amorphous In-Ga-Zn oxide (In:Ga:Zn = 2:1:2), O atom (bonded to 1 In, 1 Ga and 2 Zn; 3.73 Å from the defect) (the higher in coupling of 2 such) at an O vacancy (charge +2; the missing O was bonded to 2 In and 1 Zn; nearest metals In at 1.7 Å, In at 2.4 Å, Zn at 2.8 Å, Ga at 3.1 Å and Zn at 3.5 Å)
functional: LAK on r2SCAN geometries
remark: such values missed their lab check; a learned potential made the glass
¹⁷O quadrupolar coupling constant C_Q: 2.46 MHz